Calculations on a scandium atom occupying a tantalum lattice site (Sc_Ta) in Ta2AlC (P6_3/mmc) with r2SCAN yield a Sc site moment, m(Sc) of 0 μB, a V_rel of 3.4 Å³, a minimum Sc-C distance of 2.23 Å and a minimum Sc-Al distance of 2.84 Å.